Calculated properties

Within harmonic transition-state theory on optB88-vdW//rev-vdW-DF2, CH3C* → CH2C* + H* on Co/Si-terminated CoSi(100) (remark: the same calculation in rev-vdW-DF2 missed its lab check on barriers) is found to have a log10 of the forward rate constant in s⁻¹ (200 °C) of 5.4, a log10 of the forward rate constant in s⁻¹ (300 °C) of 6.6, a log10 of the forward rate constant in s⁻¹ (400 °C) of 7.5 and a log10 of the backward rate constant in s⁻¹ (300 °C, per site at unit coverages) of 9.7.

Within transition-state theory on r2SCAN+rVV10, the reaction Ru(tmm)(CO)3 → Ru(tmm)(CO)2* + CO* (Ru(tmm)(CO)3 = tricarbonyl(trimethylenemethane)ruthenium) at a full inhibitor layer of aniline (bound by aniline → C6H6N* + ½ H2; 2.6 per nm²), less one molecule per cell, on Mo (110), bare (1.54 nm² cell, gas at 10 Pa) (remark: not checked against measurements; from a constrained structure, not a true saddle; the product can fall back, so it assumes a further step that takes 1 s; with estimated vibrations) is found to have a log10 of the net rate per site in s⁻¹, ignoring competing reactions (150 °C) of -13.3, a log10 of the net rate per site in s⁻¹, ignoring competing reactions (250 °C) of -10.7 and a log10 of the net rate per site in s⁻¹, ignoring competing reactions (350 °C) of -8.9.

single Pb atom on freestanding 1H-MoS2 monolayer with two adjacent S vacancies in the top S layer was studied in r2SCAN+rVV10 (remark: not checked against measurements; assumes that the spin changes freely), where its barrier to pass through the sheet from where it lands (from above) equals 6.33 eV and its barrier to pass through the sheet from where it lands (from below) equals 4.84 eV.

Within r2SCAN+rVV10//rev-vdW-DF2, WO2I2 adsorbed on Si-terminated tetragonal WSi2(112) (remark: the same calculation in rev-vdW-DF2 missed its lab check on binding energies; the surface itself rearranges; some starts fell apart, so it may be short-lived) is found to have a harmonic free energy of adsorption at 10 Pa (200 °C) of -2.01 eV, a harmonic free energy of adsorption at 10 Pa (300 °C) of -1.71 eV and a harmonic free energy of adsorption at 10 Pa (400 °C) of -1.42 eV.

The reaction Al* + 3 F* + C2H6(g) → AlF2(C2H5)(g) + HF(g) at the added Al atom (originally bonded to 5 F) on α-AlF3(01-12) with one extra AlF3 formula unit (1.92 nm² cell) was studied in rev-vdW-DF2//r2SCAN+rVV10 (remark: r2SCAN+rVV10 missed its lab check on which materials etch), where its overall reaction energy per atom removed equals 4.61 eV.

Within DFT (r2SCAN), O vacancy in low-density a-InGaZnO4 (density 5.24 g/cm³) (mean over O sites bonded to 1 In + 2 Zn) (remark: a learned potential made the glass; not checked against measurements) is found to have an energy relative to the average O site (charge +2) of -0.35 eV.

an isolated pair of neutral F and W atoms (lowest electronic state found, relative to the separate atoms) was studied in scalar-relativistic Hartree-Fock (remark: not checked against measurements; lacks spin-orbit coupling, which matters here), where its interaction energy (1.4 Å apart) equals 5.052 eV, its interaction energy (1.5 Å apart) equals 1.068 eV and its interaction energy (1.6 Å apart) equals -1.315 eV.

the reaction chain-C6* → CCCCC* + C* on Al-terminated RuAl(100) (chain-C6: a chain of bare carbon atoms) was studied in optB88-vdW//rev-vdW-DF2 (remark: the same calculation in rev-vdW-DF2 missed its lab check), where its activation barrier from the adsorbed reactant equals 1.69 eV.

the reaction ZrF3(g) → ZrF2(g) + F(g) was studied in r2SCAN-D4//ωB97X-D3(BJ) (remark: not checked against measurements; a ground state's spin is unsure), where its bond dissociation energy at 0 K equals 6.91 eV.

Within DD-r2SCAN, Mg on Hf's site next to interstitial Cu in monoclinic HfO2 in P21/c (in its lowest form at each charge) (remark: not checked against measurements) is found to have a transition level above valence band (+1/0) of 1.44 eV, a pressure coefficient of the transition level's height above the valence band (+1/0) of 4 meV/GPa and a pressure coefficient of the transition level's depth below the conduction band (+1/0) of 4 meV/GPa.

one Zn atom on a free-standing graphene membrane with a F-terminated nanopore made by removing one six-membered ring, with 6 rim atoms bearing one F each was studied in rev-vdW-DF2 on r2SCAN+rVV10 geometries (remark: the same calculation in r2SCAN+rVV10 missed its lab check; a lower state that displaces an atom of the sheet isn't counted; a site away from the opening is lower), where its binding energy (at its deepest site, against the free atom, positive if bound) equals 0.08 eV and its energy relative to an adatom on the pristine sheet (at its deepest site) equals 0.05 eV.

gaseous TiCpBr⁻ (quartet, anion of: bromo(cyclopentadienyl)titanium) was studied in ωB97X-D3(BJ) (remark: a ground state's spin is unsure), where its zero-point energy equals 2.272 eV.

Within rev-vdW-DF2, the reaction Co(iPr-amd)2* → Co(CH3CH(CH3)NC(CH2)NCH(CH3)CH3)(iPr-amd)* + H* on Si-terminated CoSi2(111) (iPr-amd: N,N'-diisopropylacetamidinate) (remark: this method missed its lab check) is found to have an activation barrier from the adsorbed reactant of 0.81 eV and an energy of the transition state relative to the gas-phase reactant of -1.83 eV.

Within ωB97M-V/C-PCM//B3LYP-D4 with no outer waters, the formation of [SiF6]²⁻ from [SiF5(OH)]²⁻ and HF in aqueous solution with release of H2O (remark: not checked against measurements, and ωB97M-V/SMD's mean absolute error on binding constants is 8.1 log units) is found to have a log10 of the equilibrium constant at 25 °C of 11.7.

Within r2SCAN-D4//ωB97X-D3(BJ), gaseous Se(NH2)2 (name: diamidoselenium) (remark: not checked against measurements; the ion is at best metastable) is found to have an anion vertical detachment energy of 1.35 eV.

Within RPBE//r2SCAN+rVV10, the ligand transfer F* + Si(CH3)4 → CH3* + SiF(CH3)3, which hands CH3 to a top Si atom (originally bonded to 3 O and 1 F) on α-cristobalite SiO2(101) with 4.9 F atoms per nm² (1.63 nm² cell) (remark: r2SCAN+rVV10 missed its lab check on barriers) is found to have an activation barrier (from the adsorbed state) of 2.92 eV, a transition-state energy (relative to the separated reactants) of 3.16 eV, a reverse barrier (from the adsorbed products) of 3.18 eV and an overall barrier (largest rise from any state to a later one, desorption included) of 3.16 eV.